Relaxed structures from a DFT study of the gas-phase protolysis Ti(CH3CH(CH3)O)4 + HI → Ti(CH3CH(CH3)O)3I + CH3CH(CH3)OH

They can include metastable forms and fragments. Learned potentials proposed many of the starting structures.

A free molecule (9 C, 21 H, 1 I, 3 O and 1 Ti atoms, singlet), relaxed in ωB97X-D3(BJ):
35
pbc="F F F"
Ti -0.223 -0.508 -0.978
C -2.617 -2.341 0.723
H -3.019 -1.4 0.314
H -3.322 -2.722 1.478
H -2.548 -3.074 -0.095
C -1.245 -2.102 1.341
H -0.855 -3.053 1.746
C -1.266 -1.052 2.445
H -0.255 -0.896 2.851
H -1.637 -0.095 2.047
H -1.926 -1.368 3.268
O -0.329 -1.7 0.325
C 3.064 -1.58 -0.954
H 2.95 -1.736 -2.037
H 4.101 -1.819 -0.671
H 2.39 -2.277 -0.429
C 2.723 -0.141 -0.585
H 3.406 0.545 -1.116
C 2.805 0.123 0.913
H 2.535 1.166 1.139
H 3.826 -0.06 1.284
H 2.113 -0.544 1.452
O 1.41 0.171 -1.047
C -0.713 2.851 0.296
H -0.812 3.947 0.256
H -1.086 2.503 1.271
H 0.355 2.593 0.215
C -1.493 2.2 -0.84
H -2.564 2.452 -0.741
C -1 2.625 -2.218
H 0.069 2.381 -2.331
H -1.126 3.71 -2.359
H -1.562 2.1 -3.006
O -1.407 0.782 -0.719
I -0.74 -1.682 -3.238

The products' complex (12 C, 29 H, 1 I, 4 O and 1 Ti atoms, singlet), relaxed in ωB97X-D3(BJ):
47
pbc="F F F"
Ti 0.475 -0.624 -0.548
C -3.438 -1.693 -2.148
H -3.223 -0.773 -2.71
H -3.363 -2.551 -2.837
H -4.473 -1.647 -1.775
C -2.465 -1.843 -0.99
H -2.526 -0.96 -0.336
C -2.665 -3.106 -0.169
H -3.672 -3.116 0.278
H -1.918 -3.156 0.635
H -2.571 -4.004 -0.804
O -1.11 -1.794 -1.498
C 3.772 1.039 1.273
H 3.561 0.316 2.076
H 4.855 1.242 1.265
H 3.243 1.978 1.501
C 3.322 0.491 -0.075
H 3.843 -0.461 -0.284
C 3.574 1.455 -1.227
H 4.65 1.666 -1.326
H 3.045 2.407 -1.056
H 3.217 1.016 -2.171
O 1.939 0.192 -0.01
C -1.592 2.775 -0.344
H -1.494 3.864 -0.204
H -1.776 2.314 0.638
H -2.465 2.583 -0.988
C -0.333 2.194 -0.978
H 0.529 2.388 -0.312
C -0.037 2.785 -2.351
H 0.113 3.874 -2.286
H -0.875 2.586 -3.038
H 0.871 2.331 -2.775
O -0.488 0.79 -1.103
C -0.2 0.409 2.744
H -1.294 0.502 2.65
H 0.274 1.152 2.084
H 0.084 0.64 3.783
C 0.242 -0.999 2.36
H 1.345 -1.055 2.422
C -0.364 -2.071 3.259
H -0.051 -1.926 4.305
H -1.464 -2.028 3.215
H -0.041 -3.071 2.934
O -0.136 -1.273 1.018
I 1.925 -2.219 -2.163
H -0.845 -2.616 -1.933

The reactants' complex (12 C, 29 H, 1 I, 4 O and 1 Ti atoms, singlet), relaxed in ωB97X-D3(BJ):
47
pbc="F F F"
Ti -0.022 0.473 0.475
C 1.681 -0.587 3.524
H 1.06 0.009 4.209
H 1.063 -1.396 3.103
H 2.501 -1.043 4.102
C 2.236 0.285 2.407
H 2.835 1.103 2.847
C 3.089 -0.487 1.408
H 3.96 -0.937 1.908
H 3.457 0.174 0.609
H 2.511 -1.296 0.934
O 1.15 0.923 1.728
C -1.461 -2.807 -0.975
H -2.319 -2.137 -1.141
H -1.816 -3.846 -1.059
H -0.705 -2.628 -1.755
C -0.852 -2.574 0.399
H -1.62 -2.709 1.181
C 0.341 -3.475 0.682
H 0.029 -4.53 0.646
H 0.757 -3.273 1.681
H 1.122 -3.311 -0.077
O -0.439 -1.207 0.492
C 1.173 3.087 -1.014
H 1.596 2.924 -0.011
H 0.099 3.307 -0.913
H 1.664 3.969 -1.45
C 1.398 1.883 -1.911
H 2.472 1.645 -1.974
C 0.823 2.039 -3.308
H -0.258 2.246 -3.26
H 0.986 1.12 -3.89
H 1.319 2.874 -3.826
O 0.781 0.716 -1.289
C -3.543 0.421 1.031
H -3.152 -0.577 0.777
H -3.402 0.588 2.11
H -4.623 0.437 0.814
C -2.821 1.495 0.228
H -3.233 2.484 0.494
C -2.938 1.29 -1.278
H -2.506 0.319 -1.571
H -3.993 1.306 -1.592
H -2.403 2.084 -1.821
O -1.444 1.531 0.6
I 2.24 -1.75 -2.545
H 1.209 -0.163 -1.726

The products' complex (12 C, 29 H, 1 I, 4 O and 1 Ti atoms, singlet), relaxed in ωB97X-D3(BJ):
47
pbc="F F F"
Ti 0.322 -0.89 -0.383
C 3.93 0.114 1.335
H 3.594 1.138 1.565
H 5.031 0.11 1.293
H 3.611 -0.548 2.154
C 3.343 -0.351 0.009
H 3.669 -1.386 -0.2
C 3.738 0.536 -1.164
H 3.411 1.574 -0.991
H 4.831 0.533 -1.3
H 3.271 0.166 -2.09
O 1.932 -0.385 0.121
C -3.302 -0.554 -0.271
H -3.554 -1.414 0.368
H -2.583 0.079 0.266
H -4.214 0.032 -0.458
C -2.718 -1.026 -1.59
H -2.422 -0.153 -2.194
C -3.664 -1.919 -2.379
H -3.95 -2.801 -1.785
H -3.2 -2.262 -3.318
H -4.577 -1.363 -2.642
O -1.509 -1.77 -1.288
C -0.762 -1.97 3.474
H -0.644 -3.026 3.187
H -0.423 -1.849 4.516
H -1.832 -1.714 3.421
C 0.04 -1.074 2.539
H 1.111 -1.344 2.605
C -0.111 0.407 2.867
H 0.219 0.617 3.896
H 0.496 1.015 2.179
H -1.166 0.711 2.769
O -0.389 -1.316 1.206
C -0.989 2.849 -0.328
H -1.899 2.804 -0.948
H -0.684 3.903 -0.233
H -1.233 2.466 0.674
C 0.121 2.017 -0.961
H 1.017 2.059 -0.313
C 0.497 2.498 -2.357
H -0.378 2.453 -3.024
H 1.289 1.861 -2.78
H 0.862 3.538 -2.328
O -0.304 0.665 -1.039
I 1.4 -2.737 -2.029
H -1.226 -2.293 -2.053

The products' complex (12 C, 29 H, 1 I, 4 O and 1 Ti atoms, singlet), relaxed in ωB97X-D3(BJ):
47
pbc="F F F"
Ti -0.062 -0.126 -0.361
C -2.055 3.345 0.621
H -1.134 3.841 0.967
H -2.464 2.754 1.452
H -2.788 4.122 0.352
C -1.758 2.463 -0.587
H -2.683 1.952 -0.912
C -1.199 3.26 -1.759
H -1.94 3.997 -2.107
H -0.289 3.802 -1.458
H -0.957 2.589 -2.596
O -0.839 1.45 -0.214
C 1.484 -4.415 -1.152
H 0.636 -4.709 -1.791
H 2.345 -4.181 -1.798
H 1.744 -5.279 -0.521
C 1.13 -3.216 -0.283
H 0.262 -3.456 0.354
C 2.281 -2.757 0.595
H 1.981 -1.903 1.216
H 3.137 -2.452 -0.025
H 2.593 -3.582 1.254
O 0.755 -2.109 -1.136
C -2.592 -2.411 1.247
H -3.446 -2.666 1.895
H -2.005 -3.326 1.076
H -2.977 -2.06 0.276
C -1.731 -1.328 1.889
H -1.322 -1.71 2.843
C -2.517 -0.055 2.167
H -1.856 0.724 2.574
H -2.973 0.325 1.24
H -3.32 -0.252 2.895
O -0.615 -1.066 1.053
C 2.217 2.428 0.745
H 1.215 2.844 0.561
H 2.223 1.971 1.746
H 2.95 3.251 0.732
C 2.562 1.389 -0.316
H 3.569 0.984 -0.102
C 2.553 1.957 -1.731
H 2.804 1.172 -2.46
H 1.555 2.35 -1.977
H 3.284 2.775 -1.831
O 1.672 0.287 -0.241
I -1.55 -0.569 -2.587
H 0.119 -2.405 -1.805
